First-principles data

Calculations on Te8Se (C2) with LDA yield a formation energy of 0.0 eV per atom.
Calculations on GeSiC (P3m1) with PBE (remark: doubtful: it includes the strain energy of another functional's geometry) yield a formation energy of 1.2 eV per atom.
Calculations on MnPBr (Pca21) (spins ferromagnetic) with AM05 (remark: doubtful: it includes the strain energy of another functional's geometry) yield a formation energy of -0.1 eV per atom.
With rev-vdW-DF2, we obtain for Ge2Ga2O5 (P-3m1) a formation energy of -1.3 eV per atom.
Calculations on K2Hg3Si2S8 (C2) with PET-OMat-S (machine-learned potential) yield a formation energy of -0.7 eV per atom.
With rSCAN, we obtain for Hf4Zr2SiGeO16 (P-4m2) (remark: doubtful: it includes the strain energy of another functional's geometry) a formation energy of -3.3 eV per atom.
With r2SCAN, we obtain for GaBP2 (P-4m2) (remark: doubtful: it includes the strain energy of another functional's geometry) a formation energy of -0.3 eV per atom.
Calculations on Rh2Co3Cu3Al8 (Pmm2) with PET-OMat-S (machine-learned potential) yield a formation energy of -0.6 eV per atom.
Calculations on VWO5 (Pmn21) with WC (remark: doubtful: it includes the strain energy of another functional's geometry) yield a formation energy of -2.2 eV per atom.
Measurements on Ge3N4 (phase not stated) find a formation enthalpy of -15.1 kcal/mol, or -0.0935 eV/atom (298 K). With PBEsol, we obtain for phenacite-type Ge3N4 (started as P63) a formation energy of -0.1 eV per atom.
Calculations on InGa2Al3N6 (P31m) with r2SCAN yield a formation energy of -1.0 eV per atom.
With PBE, we obtain for ilmenite-type CdSnO3 a formation energy of -1.4 eV per atom.
With PBE+D4, we obtain for KLaAl2As2 (Pm) a formation energy of -0.4 eV per atom.
With PBEsol, we obtain for ordered Ba0.5Ca0.5Sb2 (Pm) a formation energy of -0.7 eV per atom.
With PET-MAD-S 1.6 (machine-learned potential), we obtain for BGaAlP3 (Imm2) a formation energy of -0.4 eV per atom.
Calculations on PtTiSi (F-43m) with PET-OMat-S (machine-learned potential) yield a formation energy of -0.6 eV per atom.